DFT results

HISS gives an Si2=N• dangling bond near the Si3N4/Si(001) interface (3.0 Å into the amorphous Si3N4 from interface 1, total charge 0, reaction: N• + H2 → N-H + H) (remark: one path at one site in one model; the released atom ends up bonded, not free; an end point may not be fully relaxed; more than one step, with one saddle converged; not checked against measurements) an energy of the transition state relative to the neutral dangling bond alone and H2 in the gas of 0.73 eV. HSE06 gives a dangling bond on an N atom bonded to three Ga, near the Al2O3–Al0.25Ga0.75N(0001) interface (1.0 Å into the Al0.25Ga0.75N from interface 2, the N face, (000-1), of Al0.25Ga0.75N against Al2O3, total charge 0, reaction: N• + H2 → N-H + H) (remark: one path at one site in one model; a doubtful saddle; no saddle lies above both ends; not checked against measurements) an energy of the transition state relative to the neutral dangling bond alone and H2 in the gas of 0.58 eV. r²SCAN gives an unsaturated bond on a Ga atom bonded to three N atoms, close to the interface of SiO2 on GaN(1-100) (0.7 Å into the GaN from interface 2, total charge 0, reaction: Ga• + H2 → Ga-H + H) (remark: one path at one site in one model; a doubtful saddle; no saddle lies above both ends; not checked against measurements) an energy of the transition state relative to the neutral dangling bond alone and H2 in the gas of 1.30 eV. RPBE gives a Ge DB backed by three Ge atoms near the Ge(001)/SiO2 interface (1.1 Å into the Ge from interface 2, total charge 0, reaction: Ge• + H2 → Ge-H + H) (remark: one path at one site in one model; a doubtful saddle; no saddle lies above both ends; not checked against measurements) an energy of the transition state relative to the neutral dangling bond alone and H2 in the gas of 1.84 eV. r²SCAN predicts that a Si dangling bond (backed by three C) near the interface of nitrided SiO2 on the polar faces of 4H-SiC (0.7 Å into the 4H-SiC from interface 1, the Si face, (0001), of 4H-SiC against nitrided SiO2, total charge 0, reaction: Si• + H2 → Si-H + H) (remark: one path at one site in one model; a doubtful saddle; no saddle lies above both ends; the same calculation in HSE06 missed its lab check) has an energy of the transition state relative to the neutral dangling bond alone and H2 in the gas of 0.76 eV. HSE06 gives a Si dangling bond (backed by three Si, a centre of the Pb family) near the interface of SiO2 on biaxially strained Si0.75Ge0.25(110) (in-plane lattice constant of Si) (0.9 Å into the Si0.75Ge0.25 from interface 1, total charge 0, reaction: Si• + H2 → Si-H + H) (remark: one path at one site in one model; the released atom ends up bonded, not free; this method missed its lab check) an energy of the transition state relative to the neutral dangling bond alone and H2 in the gas of 1.19 eV and a reaction energy from separated reactants to separated products of 1.10 eV. r²SCAN predicts that an N dangling bond (backed by two Ga and one Al) near the interface of SiO2 on the polar faces of Al0.25Ga0.75N (0.8 Å into the Al0.25Ga0.75N from interface 2, the N face, (000-1), of Al0.25Ga0.75N against SiO2, total charge 0, reaction: N• + H2 → N-H + H) (remark: one path at one site in one model; not checked against measurements) has an energy of the transition state relative to the neutral dangling bond alone and H2 in the gas of 0.56 eV, an energy of the final state relative to the neutral dangling bond alone and H2 in the gas of -0.12 eV and a reaction energy from separated reactants to separated products of -0.23 eV. HSE06 gives a near-interface Si dangling bond with three C back-bonds at Al2O3/4H-SiC(0001) (0.9 Å into the 4H-SiC from interface 1, the Si face, (0001), of 4H-SiC against Al2O3, total charge 0, reaction: Si• + H2 → Si-H + H) (remark: one path at one site in one model; a doubtful saddle; no saddle lies above both ends; this method missed its lab check) an energy of the transition state relative to the neutral dangling bond alone and H2 in the gas of 1.18 eV.